crystal & symmetry & method & result \\
\hline
Mg5(OH)10·18H2O & P1 & r²SCAN+rVV10 & calculated band gap 4.7 eV \\
Mo3VO6 & R3 & r²SCAN+U+rVV10 & density 6.30 g/cm³; energy above competing phases 9 meV/atom \\
MnCuCa2O5 & Pmmm & r²SCAN+U & largest atomic moment 2.49 μB; magnetisation 0.00 T; lead of parallel spins over the best other order -93 meV per magnetic atom \\
SnCdCs2Te4 & I-42m & r²SCAN+rVV10 & density 5.39 g/cm³; energy above competing phases -27 meV/atom; cohesive energy 2.87 eV/atom \\
SrRbAs & Pnma & r²SCAN+rVV10 & shear modulus 13.3 GPa; Young's modulus 34.2 GPa \\
NaCsO & P4/nmm & DFT-PBE & density 3.89 g/cm³; energy above competing phases 35 meV/atom; cohesive energy 2.69 eV/atom \\
Mn3FeO8H & Pm & DFT (r2SCAN) & largest atomic moment 3.79 μB; magnetisation 0.20 T; lead of parallel spins over the best other order -70 meV per magnetic atom \\
Cu2SiO4 & I4_1/amd & DFT-PBEsol & width of the frontier d band 1.29 eV; strongest hopping in the frontier d bands 0.100 eV; dimensions in which the strong hoppings join the ions 3; spread of the frontier d orbitals' levels 0.00 eV \\